trigonal HgCdSeTe (P3m1, no. 156); MACE-MPA-0 (machine-learned potential); polycrystalline shear modulus in the Voigt-Reuss-Hill approximation: 12.97 GPa; Young's modulus E in the Hill approximation: 34.80 GPa; stiffness matrix element C11: 55.38 GPa; stiffness matrix element C12: 30.74 GPa; stiffness matrix element C13: 23.80 GPa; stiffness matrix element C33: 62.15 GPa
cubic BAs (F-43m); r2SCAN+rVV10; polycrystalline shear modulus in the Voigt-Reuss-Hill approximation: 137.7 GPa; Young's modulus E in the Hill approximation: 312.9 GPa; Poisson's ratio νH in the Hill approximation: 0.136; vs experiment: shear modulus 128 GPa (cubic), Young's modulus 388 GPa (cubic, single crystal), Poisson's ratio 0.22 (cubic)
willemite-II Si3N4; non-SCC DFTB (tight binding); polycrystalline shear modulus in the Voigt-Reuss-Hill approximation: 148.1 GPa; Young's modulus E in the Hill approximation: 389.0 GPa; relative energy E_rel (reference: P63/m structure): 18.68 meV atom⁻¹; vs experiment: Si3N4 (P63/m): Young's modulus 303 GPa (ceramic, 300 to 1260 K, hot-pressed, mean over range); Si3N4 (β, P63/m): shear modulus 123 GPa
trigonal ordered Na0.5Li2.5Bi (P3m1, no. 156); r2SCAN meta-GGA; polycrystalline shear modulus in the Voigt-Reuss-Hill approximation: 19.08 GPa; Young's modulus E in the Hill approximation: 45.43 GPa; stiffness matrix element C11: 59.81 GPa; stiffness matrix element C12: 12.74 GPa; stiffness matrix element C13: 5.60 GPa